Simulation summary

hydroxylated wurtzite ZnO(0001), with 5.6 bridging OH per nm², surface Zn atom (bonded to 3 O, and to N of the adsorbate; 1.3 Å below the adsorbate-free surface's top heavy atom) beside intact adsorbed HNMe2, coverage 0.92 per nm²
functional: r2SCAN+rVV10
remark: the slab has an unscreened polarization field; a bond of the surface opens
smallest bond length d(Zn–O): 1.94 Å
maximum Zn–O bond length: 1.95 Å
r(Zn_surf–N_ads): 2.11 Å